| compound | symmetry | system | experiment | functional | remark | valence band maximum below the vacuum level [eV] |
|---|---|---|---|---|---|---|
| MoSBr | F-43m | (001) surface, 15.1 Å film | - | GGA-PBE | - | 4.95 |
| GaAl4Sb5 | R3m | (11-20) surface, 6.6 Å film | - | GGA-PBE | - | 4.84 |
| InGa₅P₃As₃ | P31m | (10-10)-oriented surface, 6.0 Å thin film | - | r²SCAN | - | 5.73 |
| MgHg₂STe₂ | P3m1 | (11-20)-oriented surface, 4.5 Å thin film | - | PBEsol+D3(BJ) | - | 5.49 |
| HfPtS₂Se₂ | Imm2 | (110)-oriented surface, 10.6 Å thin film | - | HSE06+D3(BJ)-ATM | - | 6.15 |
| zinc-blende CdTe | F-43m | (110) surface, 9.4 Å film | ionisation energy 5.78 eV ((110) face, photothreshold) | PBE0@PBE | - | 6.13 |
| Cd₂HgS₂Se | Cm | (010)-oriented surface, 4.1 Å thin film | - | GGA-PBE | - | 5.79 |
| WS₂ | - | two-dimensional structure | - | GGA-PBE | - | 5.57 |
| Sn₃S₂Se₄ | C2/m | two-dimensional structure, 1-layer slab | - | PBE+D3(BJ) | - | 6.18 |
| rock-salt NaCl | Fm-3m | (110) surface, 5.9 Å film | NaCl (Fm-3m): ionisation energy 8.54 eV (photoelectric threshold) | PBE+D3 | - | 6.05 |
| SrMg₂FeH₈ | P-3m1 | (10-10)-oriented surface, 11.7 Å thin film | - | HSE | doubtful | 5.47 |
| NaLiCl₂ | R-3m | (11-20)-oriented surface, 5.6 Å thin film | - | r²SCAN | - | 6.49 |
| InGaAs2 | C2 | (100) surface, 8.4 Å film | - | GGA-PBE | - | 4.96 |
| ZrOSe | P4/nmm | (100)-oriented surface, 7.3 Å thin film | - | GGA-PBEsol | - | 5.06 |
| LiInS₂ | - | (11-20) slab, film thickness ~8 Å, plane indexed on the ordered lattice, O replacing the outermost S atoms | - | HSE06@PBE | - | 6.50 |
| SnGe₄SeTe₄ | R3m | (11-20)-oriented surface, 8.4 Å thin film | - | TPSS | - | 4.60 |